Calculated properties

- Bi2FeAlO6 (R3), (0001) in-plane biaxial strain of +0.75%: DFT (PBE) (remark: doubtful) mean electron effective mass 7.27 electron masses
- Si5C4Ge (R3m), at 5 GPa: PET-OMat-S (machine-learned potential) volume 12.1 Å³ per atom
- TiRuNiAl (P4mm): DFT (PBEsol) density of states within about 0.2 eV of the Fermi level 0.364 states/eV per atom, mean Fermi velocity 3.953 10⁵ m/s, Drude plasma energy (mean over directions) 3.613 eV, Drude plasma energy (in the basal plane) 4.278 eV, resistivity times mean free path, ρλ (mean over directions) 17.03 10⁻¹⁶ Ω m², resistivity times mean free path, ρλ (in the basal plane) 12.02 10⁻¹⁶ Ω m²
- Al3TaO7 (C222_1): DFT (PBEsol) density 5.632 g/cm³, mean distance to the nearest neighbour 1.877 Å, lattice constant a 7.260 Å, lattice constant b 9.505 Å, lattice constant c 6.390 Å, mean distance from the Al site to its first shell of neighbours 2.100 Å
- cubic lead(II) zirconate (Pm-3m): MACE-MPA-0 (machine-learned potential) longitudinal speed of sound in a polycrystal 5.786 km/s, transverse speed of sound in a polycrystal 3.088 km/s, elastic Debye temperature 417.4 K
- SrLi4CTe (R3m), pressure: 6 GPa: PET-OMat-S (machine-learned potential) volume 15.7 Å³ per atom
- Pb2SnS2Se (Imm2), (001) in-plane biaxial strain of +3%: MACE-MPA-0 (machine-learned potential) energy relative to the unstrained cell 11.77 meV/atom, mean in-plane stress, positive in tension 2.216 GPa
- In4TeSeS2 (P3m1): PBE+D3(BJ) lattice constant a 4.021 Å, lattice constant c 33.10 Å, density 5.231 g/cm³, mean distance to the nearest neighbour 2.642 Å
- As2Sb2S3Te3, 2D slab: HSEsol calculated band gap 0.56 eV
- Sb2Se2Te, 2D slab: HSE06 hybrid DFT (remark: doubtful) ionization potential 5.35 eV
- MnFeNi2 (Pmmm), +2% biaxial strain in the (100) plane: DFT (PBE) net magnetic moment 1.89 μB per atom
- InAlN2 (Pm): DFT (PBEsol) volume 10.5 Å³ per atom